With PBEsol, we obtain for the La_i^0 defect in Mg4La3 [#139] (La-rich environment, 35 atoms per supercell) an E_form of 1.3 eV.

With r2SCAN, we obtain for the V_Nb^0 defect in NaLiNb2Se4 [#164] (32-atom supercell, elemental reference states) an E_form of 3.9 eV.

Calculations on the Ga_i^0 defect in TlGaO2 [#46] (32-atom supercell, elemental reference states) with PBEsol+D3(BJ) (remark: doubtful: it includes the strain energy of another functional's geometry) yield an E_form of 2.3 eV.

With r²SCAN+D3(BJ), we obtain for the S_i^0 defect in La4Cu4O4SSe3 [#99] (32-atom supercell, elemental reference states) an E_form of 1.6 eV.

With PET-OMat-S (machine-learned potential), we obtain for the Al_As^0 defect (site 2 of 4) in Al7P3As4 [#160] (56-atom supercell, elemental reference states) an E_form of 3.3 eV.

With r2SCAN, we obtain for the Se_Sn^0 defect in TiSn3S6Se2 [#166] (24-atom supercell, elemental reference states) an E_form of 2.1 eV.

Calculations on a neutral Ag vacancy (site 2 of 2) in AgH2SO5 [P-1] (36-atom cell, from the pure elements) with r²SCAN+D3(BJ)-ATM yield an E_form of 2.0 eV.

With SevenNet-0 (machine-learned potential), we obtain for a neutral S-on-P antisite in Y6SnP2S3 [P-1] (36-atom cell, from the pure elements) an E_form of -0.7 eV.

Calculations on the Pt_i^0 defect in TiSn2PtS8 [#10] (24-atom supercell, elemental reference states) with r²SCAN+D3(BJ)-ATM+SOC yield an E_form of 0.7 eV.

Calculations on the V_Al^0 defect (site 2 of 3) in Sr2MgAu3Al4 [#115] (30-atom supercell, elemental reference states) with HSE06 (remark: doubtful: it includes the strain energy of another functional's geometry) yield an E_form of 1.5 eV.

With PBEsol, we obtain for a neutral Cu vacancy (site 1 of 2) in La4Cu3S4O4 [Fmm2] (30-atom cell, from the pure elements) (remark: doubtful: it relaxed to a cell whose proportions differ from the given one's by over 8%) an E_form of 0.9 eV.

With r²SCAN+D3(BJ)-ATM, we obtain for the Sb_In^0 defect (site 7 of 8) in In8P7Sb [#160] (48-atom supercell, elemental reference states) (remark: doubtful: this method may have relaxed the cell to another structure than the given one) an E_form of 1.6 eV.

With MACE-MPA-0 (machine-learned potential), we obtain for the V_Ni^0 defect (6-fold site) in NbNi5 [#216] (Nb-rich environment, 24 atoms per supercell) an E_form of 1.1 eV.

With optPBE-vdW, we obtain for a neutral In vacancy (6-fold site) in In3Ga3S8 [Imm2] (28-atom cell, from the pure elements) (remark: doubtful: it includes the strain energy of another functional's geometry) an E_form of 0.0 eV.

Calculations on the V_Sn^0 defect (site 1 of 3) in Sr2Cu3ZnSn4 [#115] (30-atom supercell, elemental reference states) with PET-OMat-S (machine-learned potential) yield an E_form of 1.2 eV.

Calculations on the C_Al^0 defect (3-fold site) in GdAl3C3 [#194] (42-atom supercell, elemental reference states) with r2SCAN (remark: doubtful: it includes the strain energy of another functional's geometry) yield an E_form of 4.7 eV.